First-principles data

Within r2SCAN+U, CaY2VO6 (P1) is found to have a second-order elastic constant C24 of 0.7 GPa, a second-order elastic constant C25 of -10.8 GPa, a second-order elastic constant C26 of 3.2 GPa, a second-order elastic constant C34 of -1.6 GPa, a second-order elastic constant C35 of 4.3 GPa and a second-order elastic constant C36 of -0.7 GPa.
Ca2ZnIn2 (Amm2) was studied in DFT (r2SCAN), where its second-order elastic constant C44 equals 34.4 GPa, its second-order elastic constant C55 equals 25.3 GPa and its second-order elastic constant C66 equals 30.9 GPa.
ScHf4In5 intermetallic (P4/mmm) was studied in DFT (r2SCAN), where its second-order elastic constant C11 equals 177 GPa, its second-order elastic constant C12 equals 53.4 GPa, its second-order elastic constant C13 equals 70.1 GPa, its second-order elastic constant C33 equals 150 GPa, its second-order elastic constant C44 equals 78.1 GPa and its second-order elastic constant C66 equals 39.2 GPa.
Ca5Sb4 (Cmce) was studied in r2SCAN+rVV10, where its second-order elastic constant C44 equals 17.8 GPa, its second-order elastic constant C55 equals 29.1 GPa and its second-order elastic constant C66 equals 10.7 GPa.
tetragonal CeC2 (I4/mmm) was studied in DFT (r2SCAN), where its second-order elastic constant C11 equals 147 GPa, its second-order elastic constant C12 equals 70.9 GPa, its second-order elastic constant C13 equals -9.1 GPa, its second-order elastic constant C33 equals 351 GPa, its second-order elastic constant C44 equals 11.9 GPa and its second-order elastic constant C66 equals 70.9 GPa.
double perovskite Ca2CoWO6 was studied in r2SCAN+U, where its second-order elastic constant C11 equals 245 GPa, its second-order elastic constant C12 equals 109 GPa, its second-order elastic constant C13 equals 107 GPa, its second-order elastic constant C22 equals 252 GPa, its second-order elastic constant C23 equals 114 GPa and its second-order elastic constant C33 equals 243 GPa.
Within DFT (r2SCAN), TiGeO4 (P2_1/c) is found to have a second-order elastic constant C44 of 164 GPa, a second-order elastic constant C55 of 120 GPa, a second-order elastic constant C66 of 211 GPa, a second-order elastic constant C15 of 54.3 GPa, a second-order elastic constant C25 of -3.4 GPa and a second-order elastic constant C35 of 37.7 GPa.
Within r2SCAN+rVV10, C5H5CuN3O5 (Pnma) is found to have a second-order elastic constant C11 of 43.1 GPa, a second-order elastic constant C12 of 13.3 GPa, a second-order elastic constant C13 of 23.7 GPa, a second-order elastic constant C22 of 132 GPa, a second-order elastic constant C23 of 4.7 GPa and a second-order elastic constant C33 of 64.7 GPa.
silver zirconium tin sulfide (AgZrSnS4) (Imma) was studied in DFT (r2SCAN), where its second-order elastic constant C11 equals 104 GPa, its second-order elastic constant C12 equals 37.5 GPa, its second-order elastic constant C13 equals 51.7 GPa, its second-order elastic constant C22 equals 89.4 GPa, its second-order elastic constant C23 equals 65.4 GPa and its second-order elastic constant C33 equals 99.4 GPa.
Within DFT (r2SCAN), In2O(AsO4) (P-1) is found to have a second-order elastic constant C11 of 162 GPa, a second-order elastic constant C12 of 60.0 GPa, a second-order elastic constant C13 of 55.4 GPa, a second-order elastic constant C22 of 199 GPa, a second-order elastic constant C23 of 59.9 GPa and a second-order elastic constant C33 of 135 GPa.
Ba5GeBi2 (Pnma) was studied in r2SCAN+rVV10, where its second-order elastic constant C44 equals 20.9 GPa, its second-order elastic constant C55 equals 13.7 GPa and its second-order elastic constant C66 equals 20.4 GPa.
ZrAgAu6 intermetallic (C2/m) was studied in DFT (r2SCAN), where its second-order elastic constant C46 equals 7.3 GPa.
Within DFT (r2SCAN), ScMgPd2 intermetallic (Fm-3m) is found to have a second-order elastic constant C11 of 141 GPa, a second-order elastic constant C12 of 97.8 GPa and a second-order elastic constant C44 of 46.5 GPa.
PuP2S6 (P4_2/m) was studied in r2SCAN+rVV10, where its second-order elastic constant C11 equals 37.8 GPa, its second-order elastic constant C12 equals 4.1 GPa, its second-order elastic constant C13 equals 17.8 GPa, its second-order elastic constant C33 equals 81.1 GPa, its second-order elastic constant C44 equals 14.7 GPa and its second-order elastic constant C66 equals 3.8 GPa.
Within r2SCAN+U+rVV10, Co(SO4)2 (C2/m) is found to have a second-order elastic constant C44 of 8.8 GPa, a second-order elastic constant C55 of 18.8 GPa, a second-order elastic constant C66 of 8.1 GPa, a second-order elastic constant C15 of -2.5 GPa, a second-order elastic constant C25 of -1.8 GPa and a second-order elastic constant C35 of -15.9 GPa.
Within r2SCAN+rVV10, C10H5F5Fe (P2_1/m) (remark: elastically unstable) is found to have a second-order elastic constant C44 of 5.4 GPa, a second-order elastic constant C55 of 3.5 GPa, a second-order elastic constant C66 of -2.1 GPa, a second-order elastic constant C15 of 1.0 GPa, a second-order elastic constant C25 of -2.0 GPa and a second-order elastic constant C35 of -0.1 GPa.